First-principles data

ordered Mg₀.₇₅Zn₀.₂₅Se [No. 215] by evGW@r2SCAN => reflectance at 589 nm 12.88 %, refractive index at 589 nm 2.119, extinction coefficient at 589 nm 0.000, refractive index at 193 nm 3.056, extinction coefficient at 193 nm 0.704
SrPt₃B [No. 99] by r²SCAN => density of states within about 0.4 eV of the Fermi level 0.341 states/eV per atom
niobium(IV) sulfide (NbS₂) [No. 166] by LDA => density of states within about 0.4 eV of the Fermi level 0.532 states/eV per atom
RbCN [No. 160] by DD-PBE0 => onset of strong absorption (10 per μm) 9.941 eV, reflectance at 589 nm 3.763 %, refractive index at 589 nm 1.481, extinction coefficient at 589 nm 0.000, refractive index at 193 nm 1.570, extinction coefficient at 193 nm 0.000